DFT results

- gaseous InCl(OiPr)2: PBE0-D3(BJ) distance from the central In to the ligand Cl atom 2.318 angstrom, distance from the central In to the ligand O atom 1.976 angstrom, intrinsic atomic orbital charge on the central In 1.20 e, net atomic charge of the central indium atom by Bader partitioning 1.75 e
- gaseous InClBr2, name: dibromochloroindium: ωB97X-D3(BJ) In–Cl distance 2.290 angstrom, distance from central In to ligand Br 2.414 angstrom, bromine–indium–bromine angle 121 deg, Br-In-Cl bond angle 119 deg
- pre-reactive complex of the abstraction InCl3 + SiH3 → InCl2 + SiH3Cl in the gas phase, doublet: ωB97X-D3(BJ) interatomic distance R(In-Cl) for the bond cleaved during the reaction 2.31 angstrom, Mayer bond index of the In-Cl bond that the reaction cleaves 0.98, d(Si–Cl) for the bond formed by the reaction 3.77 angstrom, Si-Cl Mayer bond order (bond formed by the reaction) 0.04
- the gas-phase abstraction InCl3 + CH3 → InCl2 + CH3Cl: ωB97X-D3(BJ) bond length r(In–Cl) (reactant 1, reacting bond) 2.28 angstrom, In–Cl Mayer bond order in the first reactant (reacting bond) 1.06, first reactant's Hirshfeld charge on indium 0.67 e